First-principles data

crystal  space group  case  theory  remark  ionization potential [eV]
rhombohedral Ge2 Nb2 Ru3  R3m, no. 160  (10-11) facet, half a layer of Ge termination above Nb, from the bulk band edges  HSE06 hybrid DFT  -  4.06
Cr2O3  R-3c  (01-12) surface, ending in O over Cr, from the bulk band edges  r2SCAN+U  -  5.82
LiZr2(AsO4)3  R-3c  (01-12) surface, ending in half a plane of Li over O, from the bulk band edges  r2SCAN meta-GGA  -  8.41
orthorhombic N1 O3 P1 Sr2  Pnma, no. 62  (101) facet, 2 O termination above Sr, from the bulk band edges  HSE06 hybrid DFT  -  5.11
monoclinic B2 S6 Sr3  C2/c, no. 15  (110) facet, Sr termination above S, from the bulk band edges  HSE06 hybrid DFT  -  4.97
SrS2  I4/mcm  (100) surface, ending in half a plane of Sr over S, from the bulk band edges  r2SCAN meta-GGA  -  3.75
rhombohedral Cd1 Ga1 S1 Sb1  R3m, no. 160  (01-18) facet, CdS termination above GaSb, from the bulk band edges  r2SCAN+rVV10  -  5.01
double perovskite Sr2NdSbO6  -  (010) facet, O termination above O and SrO, from the bulk band edges  r2SCAN meta-GGA  4f levels left out  6.23
tetragonal B2 Ca2 O7 Si1  P-421m, no. 113  (201) facet, 2 O termination above O, from the bulk band edges  r2SCAN meta-GGA  -  6.92
monoclinic Ba1 Ca1 F7 Fe1  P2/c, no. 13  (010) facet, half a layer of F termination above 2 F, from the bulk band edges  r2SCAN+U  -  8.67
orthorhombic tin sesquiselenide  Pnma, no. 62  (100) facet, Sn (out of SnSe) termination above Se (out of SnSe), Se, Sn (out of SnSe), Se (out of SnSe) and SnSe, from the bulk band edges  HSE06 hybrid DFT  -  4.83
tetragonal Ni4 Sb4 Ti3  I-42m, no. 121  (001) facet, half a layer of Ni termination above Sb, from the bulk band edges  r2SCAN meta-GGA  -  4.40